Relaxed structures from a DFT study of interstitial O near the interface of Al2O3 on As-terminated In0.5Ga0.5As(001)

They can include metastable forms and reference structures, such as a clean host or a free molecule. Learned potentials proposed many of the starting structures, and made any amorphous part.

A periodic cell (Al58As56Ga24H4In24O82, charge +1, net moment 1 μB), relaxed in HSE06:
248
Lattice="11.849 0 0 0 11.7451 0 -0.5169 -0.4714 31.2563" pbc="T T T"
As 7.948 2.088 0.164
As 4.175 4.743 0.195
As 0.907 0.751 0.271
H 5.247 5.815 0.329
As 0.684 6.574 0.289
As 8.18 7.811 0.274
As 10.684 4.91 0.356
As 9.649 9.774 0.61
As 3.979 9.951 0.681
In -0.016 2.859 1.536
In 5.789 3.039 1.625
Ga 8.57 0.09 1.707
In 6.011 8.712 1.69
Ga 2.644 -0.007 1.761
Ga 2.581 5.786 1.768
In 11.762 8.637 1.773
Ga 9.102 6 1.869
As 4.205 1.475 3.069
As 10.124 1.49 3.072
As 7.443 4.505 3.074
As 4.152 7.302 3.069
As 1.434 10.176 3.249
As 1.448 4.234 3.265
As 7.365 10.298 3.257
As 10.224 7.406 3.485
In 11.656 -0.011 4.607
Ga 8.755 2.941 4.564
In 5.777 5.868 4.598
In 5.736 0.034 4.663
Ga 2.916 2.904 4.677
Ga 2.873 8.762 4.663
In -0.064 5.768 4.763
Ga 8.769 8.877 4.783
As 1.482 1.428 6.07
As 7.403 1.487 6.083
As 10.096 4.345 6.139
As 4.261 4.386 6.134
As 7.347 7.347 6.113
As 4.199 10.265 6.131
As 1.529 7.304 6.153
As 10.152 10.319 6.201
Ga 2.839 0.007 7.58
Ga 8.771 0.047 7.606
In -0.101 2.892 7.578
In 5.863 2.944 7.618
Ga 2.881 5.848 7.602
Ga 8.737 5.873 7.57
In -0.077 8.799 7.61
In 5.805 8.82 7.626
As 4.229 1.479 9.049
As 1.486 4.389 9.042
As 10.122 7.335 9.033
As 10.159 1.466 9.091
As 7.433 4.419 9.109
As 4.228 7.312 9.07
As 1.491 10.315 9.064
As 7.413 10.312 9.061
In 5.859 0.061 10.541
Ga 2.87 2.954 10.521
In -0.165 5.822 10.491
Ga 2.87 8.83 10.476
Ga 8.792 8.842 10.519
In -0.083 0.021 10.58
Ga 8.831 2.952 10.564
In 5.79 5.849 10.575
As 1.386 7.405 11.854
As 4.282 10.266 11.924
As 1.528 1.522 12.031
As 7.429 1.553 12.049
As 7.426 7.333 11.962
As 10.157 10.31 12.023
As 10.242 4.32 12.096
As 4.205 4.372 12.074
Ga 2.774 6.016 13.275
Ga 2.906 -0.04 13.366
Ga 8.747 5.803 13.391
In 5.927 8.889 13.439
Ga 8.885 0.146 13.488
In -0.146 8.772 13.484
In 5.798 2.904 13.632
In 0.049 2.917 13.7
As 4.092 7.481 14.681
As 1.454 10.368 14.78
As 10.019 7.253 14.859
As 7.589 10.353 14.864
As 4.267 1.253 14.971
As 7.417 4.452 15.034
As 1.434 4.835 15.048
As 10.25 1.507 15.196
In 5.583 5.978 16.139
Ga 2.905 9.03 16.24
Ga 8.836 8.825 16.335
In 5.838 -0.241 16.371
In -0.039 -0.175 16.614
Ga 8.778 3.026 16.581
As 3.264 4.388 16.582
In 11.474 5.997 16.599
Ga 3.212 1.982 17.151
As 6.6 8.002 17.505
As 0.829 8.12 17.509
H 8.473 0.451 17.815
As 7.34 1.452 17.82
As 4.711 9.648 17.842
As 10.685 9.542 17.922
As 2.13 0.077 18.082
As 10.085 4.516 18.292
O 3.912 2.744 18.952
Al 3.067 4.258 18.978
H 1.176 7.874 18.962
O 9.561 11.404 19.736
O 1.473 4.505 19.767
O 6.884 5.859 19.79
O -0.037 1.825 19.883
Al -0.091 3.617 19.93
Al 6.886 7.787 19.93
Al 8.638 5.671 19.979
O 6.883 9.559 20.206
O 4.564 0.322 20.298
Al 1.478 0.856 20.292
Al 7.381 1.727 20.306
O 3.864 5.229 20.271
Al 10.342 0.995 20.426
O 8.735 7.442 20.43
Al 4.302 1.983 20.54
O 9.093 2.285 20.477
Al 8.281 10.595 20.511
O 6.015 2.788 20.687
Al 5.597 10.793 20.687
Al 5.482 5.676 20.831
O 7.124 0.102 20.992
O 2.508 2.038 21.147
Al 2.189 5.686 21.06
O 5.44 7.44 21.121
O 0.789 11.421 21.349
O 2.592 7.4 21.437
O 8.764 4.847 21.564
O 11.177 3.637 21.65
O 0.462 6.072 21.746
Al 9.704 8.166 21.78
O 11.442 8.602 21.898
O 9.087 9.842 21.912
Al 9.323 3.204 22.026
Al 4.087 8.225 22.033
O 4.654 9.963 22.021
O 10.377 0.792 22.249
Al 6.106 3.227 22.448
O 6.226 5.043 22.369
Al 0.481 10.133 22.402
O 4.427 2.6 22.543
O 2.285 4.669 22.495
Al 1.02 7.609 22.453
O 7.737 2.413 22.586
Al 2.693 2.983 22.689
Al 0.424 4.611 22.789
Al 7.894 5.697 22.874
O 9.011 7.091 23.034
O 1.828 9.245 23.046
Al 9.69 11.044 23.042
Al 11.385 1.878 23.262
O 1.008 2.847 23.392
Al 4.71 10.906 23.585
O 10.026 2.893 23.745
O 5.843 0.648 23.797
O 4.003 7.642 23.75
O 11.204 10.546 23.781
O 8.395 -0.125 24.03
Al 7.425 1.392 24.02
O 3.462 0.445 24.129
O 1.114 7.247 24.214
O 6.129 3.102 24.341
O 8.313 4.726 24.329
O 6.024 9.877 24.348
Al 4.6 1.876 24.413
O -0.393 5.056 24.394
O 6.921 6.671 24.509
Al 2.473 8.497 24.598
O 0.201 1.124 24.713
O 3.127 3.108 24.661
Al 8.641 7.442 24.76
O 8.851 9.126 24.799
Al 9.931 4.244 24.927
Al 5.201 7.038 24.865
O 3.668 9.888 24.861
Al 7.623 10.269 24.929
Al 6.607 4.713 25.045
Al 1.501 2.28 25.246
O 4.901 5.339 25.275
Al -0.17 11.302 25.299
Al 0.643 6.077 25.454
Al 2.943 -0.386 25.683
O 7.881 1.606 25.785
Al 3.436 4.473 25.806
O 1.282 10.58 25.923
O 2.297 5.752 26.023
O 9.614 6.701 25.98
Al 5.229 9.759 25.977
O 4.9 1.881 26.249
O 0.881 3.449 26.342
O 10.405 0.105 26.447
O 2.391 1.162 26.359
O 5.21 8.006 26.354
O 2.169 8.303 26.383
O 9.806 3.406 26.479
Al 9.466 1.642 26.615
Al 6.516 2.351 26.645
O 6.973 10.196 26.576
O 6.776 4.12 26.7
O 4.327 10.991 26.904
O 0.19 6.615 27.176
Al 10.294 7.604 27.329
O 11.085 9.211 27.255
Al 1.08 9.439 27.373
Al 3.49 1.921 27.527
O 3.465 3.731 27.454
Al 2.139 6.865 27.532
Al 10.635 10.829 27.928
Al 1.068 3.516 28.053
Al 5.153 7.543 28.077
O 8.484 8.356 28.17
Al 7.689 9.932 28.158
O 6.871 1.952 28.313
Al 9.653 3.662 28.319
Al 6.716 4.802 28.313
O 3.812 6.43 28.275
O 9.352 1.873 28.394
O 0.458 11.025 28.42
O 6.563 6.55 28.472
Al 4.744 11.136 28.643
O 9.024 11.054 28.601
O 1.85 2.032 28.701
O 11.313 4.082 28.678
O 1.705 5.162 28.705
O 1.756 8.36 28.739
O 8.401 4.845 28.783
O 4.672 9.06 28.847
O 4.451 1.238 28.9
O 10.208 6.725 28.889
Al 3.588 4.772 28.951
Al -0.089 5.799 29.009
O 6.553 11.063 29
Al 7.955 0.736 29.12
Al 8.377 6.793 29.104
O 5.403 4.018 29.178
O 2.966 10.964 29.234
Al 1.543 0.375 29.376
Al 5.685 2.28 29.609
Al 3.036 9.215 29.597
H 9.489 9.512 30.419

A periodic cell (Al58As56Ga24H4In24O82, charge -1, net moment 1 μB), relaxed in HSE06:
248
Lattice="11.849 0 0 0 11.7451 0 -0.5169 -0.4714 31.2563" pbc="T T T"
As 0.913 0.745 0.245
As 7.992 2.093 0.165
As 4.221 4.799 0.245
As 8.145 7.792 0.271
H 5.323 5.84 0.36
As 10.785 5.004 0.45
As 0.796 6.667 0.533
As 9.64 9.737 0.631
As 3.479 9.391 0.665
In 0.03 2.842 1.532
In 5.835 8.807 1.541
In 5.803 3.03 1.646
Ga 2.703 11.549 1.592
Ga 8.576 0.086 1.693
Ga 2.72 5.832 1.923
Ga 9.064 6.042 1.879
In 11.744 8.733 1.91
As 4.185 1.4 2.988
As 10.145 1.48 3.071
As 7.461 4.491 3.098
As 4.272 7.301 3.202
As 7.311 10.269 3.177
As 1.483 4.213 3.274
As 1.462 10.241 3.319
As 10.206 7.387 3.526
In 5.731 0.02 4.62
Ga 2.924 2.832 4.65
Ga 8.77 2.919 4.565
In 11.655 0.002 4.652
In 5.807 5.817 4.68
Ga 2.882 8.749 4.684
In -0.053 5.737 4.766
Ga 8.714 8.869 4.755
As 1.486 1.425 6.106
As 7.391 1.465 6.067
As 4.244 4.319 6.141
As 10.097 4.332 6.149
As 7.354 7.342 6.149
As 4.207 10.271 6.138
As 1.519 7.289 6.159
As 10.111 10.303 6.183
Ga 2.841 -0.012 7.597
Ga 8.749 0.031 7.599
In -0.102 2.893 7.6
In 5.841 2.897 7.62
Ga 2.872 5.818 7.596
Ga 8.745 5.869 7.585
In -0.11 8.781 7.591
In 5.792 8.815 7.639
As 1.47 10.287 9.049
As 4.222 1.448 9.079
As 10.136 1.453 9.077
As 1.485 4.381 9.061
As 7.39 4.415 9.077
As 4.207 7.299 9.066
As 10.12 7.326 9.053
As 7.4 10.306 9.073
Ga 2.865 2.939 10.541
Ga 8.779 2.95 10.519
In -0.158 5.821 10.512
Ga 2.847 8.813 10.482
Ga 8.771 8.831 10.53
In -0.1 0.002 10.558
In 5.847 0.033 10.578
In 5.762 5.837 10.578
As 1.397 7.389 11.883
As 4.257 10.242 11.945
As 1.494 1.501 12.015
As 7.411 1.563 12.044
As 10.168 4.319 12.029
As 7.386 7.335 11.963
As 10.142 10.308 12.016
As 4.181 4.373 12.088
Ga 2.891 -0.029 13.37
Ga 8.724 5.806 13.376
Ga 2.725 5.976 13.358
Ga 8.856 0.143 13.476
In -0.155 8.774 13.475
In 5.866 8.839 13.484
In -0.066 2.905 13.606
In 5.801 2.935 13.643
As 9.984 7.282 14.833
As 4.14 7.356 14.781
As 1.474 10.339 14.776
As 7.548 10.363 14.842
As 4.244 1.298 14.965
As 7.432 4.474 15.042
As 1.332 4.684 14.978
As 10.232 1.474 15.175
Ga 2.938 8.981 16.221
Ga 8.838 8.872 16.317
In 5.819 -0.201 16.36
In 5.628 5.883 16.392
Ga 8.791 3.029 16.549
In 11.485 5.984 16.493
In -0.012 -0.171 16.587
As 3.275 4.507 16.606
Ga 3.214 2.097 17.149
As 0.823 8.101 17.468
As 6.655 8.07 17.489
H 8.481 0.449 17.815
As 7.358 1.463 17.818
As 4.724 9.675 17.836
As 10.701 9.554 17.894
As 2.16 0.139 18.029
As 10.092 4.567 18.259
H 1.144 7.798 18.917
O 3.924 2.759 18.991
Al 3.136 4.299 18.98
O 1.519 4.542 19.747
O 9.616 -0.266 19.796
O -0.034 1.898 19.847
O 6.918 5.902 19.764
Al -0.06 3.68 19.864
Al 6.935 7.843 19.895
Al 8.666 5.723 19.973
Al 1.441 0.876 20.217
O 6.937 9.61 20.216
O 4.601 0.339 20.32
Al 7.405 1.767 20.3
O 3.886 5.209 20.366
O 8.771 7.497 20.434
Al 10.385 1.078 20.484
O 9.104 2.357 20.482
Al 8.331 10.646 20.523
Al 4.295 1.993 20.561
O 6.024 2.8 20.695
Al 5.656 10.834 20.704
Al 5.522 5.71 20.811
O 7.172 0.147 21.014
O 2.485 1.986 21.122
Al 2.212 5.666 21.077
O 5.5 7.478 21.082
O 0.668 -0.298 21.228
O 2.686 7.391 21.447
O 11.188 3.754 21.579
O 8.739 4.947 21.582
O 0.48 6.241 21.596
Al 9.766 8.219 21.77
O -0.362 8.699 21.919
O 9.138 9.891 21.93
Al 9.308 3.31 22.009
Al 4.179 8.25 22.013
O 4.731 9.986 22.037
O 10.348 0.951 22.33
Al 6.086 3.265 22.433
O 6.212 5.085 22.359
Al 1.111 7.725 22.365
Al 0.513 10.234 22.392
O 4.369 2.657 22.517
O 2.005 4.523 22.483
O 7.747 2.48 22.597
Al 0.229 4.863 22.636
Al 2.585 2.864 22.676
Al 7.842 5.837 22.891
O 9.171 7.108 23.03
O 1.879 9.336 22.998
Al 9.723 11.131 23.028
Al 11.224 1.975 23.51
O 1.107 2.274 23.577
Al 4.771 10.94 23.598
O 5.854 0.698 23.742
O 10.017 3.217 23.693
O 4.092 7.692 23.727
O 11.285 10.751 23.766
O 8.41 -0.116 24.022
Al 7.445 1.403 23.983
O 3.495 0.482 24.126
O 1.292 7.227 24.073
O 6.09 3.108 24.306
O -0.327 5.143 24.314
O 6.999 6.964 24.288
Al 4.611 1.913 24.406
O 8.222 4.855 24.362
O 6.095 9.961 24.408
Al 2.561 8.531 24.529
O 3.18 3.212 24.699
Al 8.719 7.501 24.721
Al 5.327 7.128 24.827
O 3.711 9.934 24.838
O 8.963 9.165 24.872
Al 9.901 4.548 24.989
Al 7.711 10.298 25.018
Al 6.625 4.593 25.091
O 11.258 1.405 25.194
Al 1.593 2.424 25.312
O 5.06 5.421 25.286
Al 0.864 6.039 25.305
Al -0.313 -0.36 25.397
Al 2.945 -0.353 25.654
O 7.961 1.656 25.717
Al 3.594 4.536 25.845
O 9.654 6.554 25.889
O 1.229 10.716 25.884
O 2.486 5.836 25.976
Al 5.272 9.806 26.013
O 2.393 1.22 26.323
O 4.942 1.893 26.253
O 0.928 3.607 26.344
O 5.254 8.038 26.35
O 2.18 8.409 26.287
Al 9.697 1.626 26.398
O 9.817 3.517 26.422
O 10.171 -0.213 26.512
O 7.01 10.23 26.645
Al 6.593 2.267 26.673
O 6.787 4.045 26.737
O 0.33 6.617 26.895
O 4.319 11.036 26.893
Al 10.596 7.355 27.21
O 11.109 9.069 27.282
Al 1.073 9.488 27.316
Al 3.51 1.95 27.538
O 3.504 3.77 27.479
Al 2.129 6.961 27.457
Al 10.553 10.643 27.99
Al 1.042 3.542 28.073
Al 5.157 7.539 28.075
O 9.418 1.833 28.223
Al 9.642 3.628 28.211
O 6.919 1.924 28.342
Al 6.717 4.756 28.348
O 3.771 6.454 28.277
O 8.349 8.361 28.327
Al 7.63 9.935 28.281
O 0.4 10.998 28.38
O 6.535 6.492 28.46
O 1.833 2.025 28.65
O 1.762 8.393 28.636
Al 4.721 11.144 28.649
O 11.279 3.975 28.743
O 8.42 4.814 28.783
O 1.632 5.121 28.819
O 10.307 6.631 28.818
O 4.666 9.078 28.808
O 9.016 10.987 28.784
O 4.452 1.253 28.902
Al 3.54 4.811 28.996
O 6.501 11.091 29.048
Al 8.068 0.763 29.104
Al 8.406 6.775 29.098
O 5.415 3.979 29.225
O 2.937 10.975 29.194
Al 1.498 0.358 29.334
Al -0.177 5.578 29.465
Al 5.716 2.244 29.628
Al 3.021 9.22 29.584
H 9.564 9.428 30.462

A periodic cell (Al58As56Ga24H4In24O81), relaxed in r2SCAN:
247
Lattice="11.849 0 0 0 11.7451 0 -0.5169 -0.4714 31.2563" pbc="T T T"
As 7.939 2.092 0.185
As 4.16 4.757 0.222
As 0.905 0.738 0.253
As 8.135 7.804 0.264
As 10.688 4.923 0.433
H 5.264 5.795 0.355
As 0.715 6.579 0.492
As 9.632 9.764 0.613
As 3.473 9.389 0.666
In -0.007 2.818 1.547
In 5.823 8.786 1.541
Ga 2.675 11.525 1.606
Ga 8.548 0.07 1.717
In 5.767 3.004 1.654
Ga 2.662 5.791 1.902
Ga 9.044 6.019 1.881
In 11.74 8.694 1.859
As 4.154 1.375 3
As 10.115 1.456 3.091
As 7.432 4.477 3.104
As 4.233 7.261 3.183
As 7.294 10.241 3.198
As 1.462 4.182 3.29
As 1.436 10.198 3.316
As 10.19 7.381 3.511
In 5.715 0.003 4.625
In 11.634 -0.037 4.649
Ga 8.745 2.906 4.564
Ga 2.911 2.804 4.656
In 5.775 5.795 4.677
Ga 2.866 8.714 4.671
In -0.075 5.727 4.758
Ga 8.706 8.841 4.759
As 1.479 1.385 6.106
As 7.388 1.439 6.077
As 10.083 4.309 6.147
As 4.192 10.235 6.134
As 4.239 4.28 6.155
As 1.519 7.257 6.162
As 7.349 7.304 6.151
As 10.099 10.269 6.197
Ga 2.835 -0.05 7.589
Ga 8.745 0.003 7.598
In -0.106 2.864 7.583
In 5.858 2.876 7.636
Ga 2.868 5.777 7.583
Ga 8.744 5.838 7.584
In -0.107 8.751 7.592
In 5.792 8.789 7.627
As 4.214 7.248 9.047
As 4.221 1.414 9.073
As 10.139 1.423 9.076
As 1.484 4.347 9.058
As 7.436 4.372 9.112
As 10.12 7.291 9.058
As 1.48 10.25 9.06
As 7.41 10.268 9.074
In -0.105 -0.031 10.55
Ga 2.868 2.903 10.515
In -0.16 5.78 10.51
Ga 2.854 8.743 10.452
Ga 8.785 8.8 10.526
In 5.857 0.004 10.559
Ga 8.834 2.909 10.556
In 5.791 5.815 10.563
As 1.398 7.348 11.886
As 4.28 10.159 11.895
As 1.505 1.47 12.002
As 7.444 1.511 12.047
As 7.428 7.291 11.972
As 10.151 10.271 12.029
As 4.196 4.341 12.057
As 10.235 4.274 12.104
Ga 2.867 -0.146 13.258
Ga 2.772 5.944 13.311
Ga 8.76 5.773 13.397
Ga 8.891 0.11 13.494
In -0.147 8.736 13.488
In 5.925 8.83 13.467
In 5.827 2.914 13.588
In 0.049 2.869 13.699
As 4.114 7.384 14.715
As 4.286 1.15 14.783
As 1.476 10.324 14.779
As 10.031 7.215 14.873
As 7.59 10.334 14.874
As 7.44 4.426 15.041
As 1.521 4.696 15.089
As 10.259 1.463 15.213
In 5.599 5.895 16.225
Ga 2.925 8.963 16.218
Ga 8.857 8.809 16.345
In 5.824 -0.237 16.374
In 0.003 -0.206 16.63
Ga 8.803 3.008 16.584
In 11.541 5.93 16.562
Ga 3.128 1.912 16.754
As 3.351 4.306 16.806
As 6.618 7.993 17.503
As 0.863 8.07 17.509
H 8.415 0.448 17.818
As 7.309 1.48 17.818
As 4.701 9.637 17.834
As 10.72 9.512 17.949
As 2.208 0.184 18.072
As 10.095 4.533 18.293
H 1.222 7.816 18.958
Al 3.189 3.97 19.217
O 9.568 11.433 19.716
O 1.519 4.454 19.796
O 6.906 5.889 19.79
O -0.031 1.847 19.855
Al -0.073 3.638 19.92
Al 6.906 7.829 19.925
Al 8.657 5.704 19.985
O 6.888 9.61 20.175
O 4.594 0.422 20.26
Al 1.473 0.889 20.286
Al 7.392 1.768 20.305
O 3.892 5.277 20.299
Al 10.358 1.017 20.421
O 8.748 7.484 20.431
O 9.105 2.313 20.475
Al 8.289 10.631 20.505
Al 4.295 2.063 20.638
O 6.049 2.848 20.686
Al 5.604 10.861 20.663
Al 5.503 5.721 20.838
O 7.137 0.144 20.997
Al 2.217 5.717 21.016
O 5.473 7.493 21.111
O 0.743 11.394 21.237
O 2.464 1.991 21.257
O 2.616 7.447 21.389
O 11.185 3.653 21.643
O 8.781 4.894 21.577
O 0.473 6.111 21.674
Al 9.718 8.202 21.783
O 11.453 8.635 21.874
O 9.092 9.88 21.91
Al 9.329 3.243 22.028
Al 4.107 8.277 22.003
O 4.665 10.027 21.992
O 10.397 0.834 22.248
O 6.243 5.097 22.377
Al 1.05 7.65 22.385
Al 0.484 10.166 22.375
O 4.434 2.665 22.523
Al 6.127 3.286 22.452
O 2.287 4.717 22.483
O 7.749 2.454 22.59
Al 2.688 3.034 22.738
Al 0.425 4.666 22.748
Al 7.905 5.755 22.893
O 9.044 7.135 23.049
O 1.855 9.303 23.001
Al 9.698 11.086 23.04
Al 11.382 1.94 23.273
O 0.998 2.917 23.428
Al 4.729 10.952 23.576
O 4.038 7.688 23.716
O 5.85 0.698 23.79
O 10.021 2.943 23.756
O 11.218 10.576 23.76
O 8.41 -0.075 24.033
Al 7.434 1.44 24.029
O 3.468 0.503 24.116
O 1.188 7.265 24.124
O 6.129 3.145 24.335
O 8.311 4.757 24.333
O -0.397 5.119 24.338
O 6.053 9.927 24.338
Al 4.61 1.92 24.429
O 6.942 6.732 24.488
Al 2.507 8.541 24.554
O 0.191 1.161 24.714
O 3.138 3.155 24.664
Al 8.651 7.494 24.78
O 8.884 9.177 24.807
O 3.69 9.942 24.827
Al 9.94 4.312 24.939
Al 5.221 7.082 24.853
Al 7.646 10.316 24.948
Al 6.628 4.739 25.067
Al 1.482 2.329 25.259
O 4.935 5.379 25.281
Al -0.177 11.332 25.29
Al 0.711 6.102 25.354
Al 2.947 -0.34 25.667
O 7.871 1.64 25.8
Al 3.478 4.509 25.82
O 1.29 10.624 25.889
O 2.335 5.777 25.987
O 9.569 6.683 26.001
Al 5.241 9.803 25.972
O 4.894 1.943 26.264
O 0.842 3.498 26.344
O 5.218 8.048 26.34
O 2.212 8.354 26.327
O 10.38 0.114 26.429
O 2.389 1.21 26.352
O 9.812 3.441 26.479
Al 9.469 1.666 26.614
O 6.979 10.239 26.586
Al 6.516 2.376 26.688
O 6.788 4.143 26.72
O 4.331 11.045 26.884
O 0.232 6.696 26.969
O 11.083 9.212 27.215
Al 10.482 7.51 27.268
Al 1.087 9.473 27.326
O 3.429 3.778 27.478
Al 2.091 6.911 27.494
Al 3.463 1.962 27.554
Al 10.607 10.814 27.912
Al 1.042 3.566 28.056
Al 5.137 7.581 28.072
Al 7.658 9.963 28.194
Al 9.642 3.687 28.313
Al 6.711 4.838 28.334
O 3.781 6.469 28.257
O 8.419 8.403 28.266
O 9.339 1.902 28.389
O 6.862 1.992 28.353
O 0.436 11.055 28.376
O 6.54 6.575 28.466
O 9.011 11.085 28.606
Al 4.719 11.158 28.643
O 1.823 2.066 28.694
O 11.294 4.063 28.748
O 1.635 5.226 28.736
O 1.73 8.396 28.673
O 8.41 4.886 28.793
O 4.657 9.116 28.816
O 4.435 1.276 28.91
O 10.292 6.732 28.881
Al 3.566 4.832 28.975
O 6.529 11.113 29.011
Al 7.949 0.763 29.14
Al 8.403 6.834 29.105
O 5.385 4.054 29.188
O 2.941 10.996 29.207
Al 1.513 0.392 29.357
Al -0.126 5.708 29.353
Al 5.662 2.314 29.643
Al 3.006 9.24 29.595
H 9.525 9.486 30.433
